First-principles data

* Mo3CsS3 (P63/m): DFT-LDA (remark: doubtful: it includes the strain energy of another functional's geometry) formation enthalpy -1.0 eV atom⁻¹
* CoBa2B2O6 (C2/m): r²SCAN+rVV10 (remark: not the ground state; doubtful: it includes the strain energy of another functional's geometry) formation enthalpy -2.7 eV atom⁻¹
* Pt4Ta4SiGe3 (Cm): DFT (r2SCAN) formation enthalpy -0.4 eV atom⁻¹
* ZnCdO2 (Pna21): DFT-LDA (remark: doubtful: it includes the strain energy of another functional's geometry) formation enthalpy -1.4 eV atom⁻¹
* InNa3P2 (P21/c): rSCAN (remark: doubtful: it includes the strain energy of another functional's geometry) formation enthalpy -0.5 eV atom⁻¹
* BaAu3Tl3 (Pmmn): DFT (r2SCAN) formation enthalpy -0.4 eV atom⁻¹
* Cs2PbZn2S4 (C2/m): MACE-MPA-0 (machine-learned potential) formation enthalpy -0.9 eV atom⁻¹
* CuClI (C2/m), two-dimensional crystal, 1 layer: MACE-MPA-0 (machine-learned potential) (remark: doubtful: it includes the strain energy of another functional's geometry) formation enthalpy -0.4 eV atom⁻¹
* HfCl2Br2 (P2/c): rev-vdW-DF2 formation enthalpy -1.8 eV atom⁻¹
* Al3AuY3Si2 (P-62m): DFT (r2SCAN) formation enthalpy -0.8 eV atom⁻¹
* Mg9Si5 (P63/m): DFT (PBEsol) formation enthalpy -0.1 eV atom⁻¹
* Cd3O2S (Cc): MACE-MPA-0+D3(BJ) (machine-learned potential) formation enthalpy -1.0 eV atom⁻¹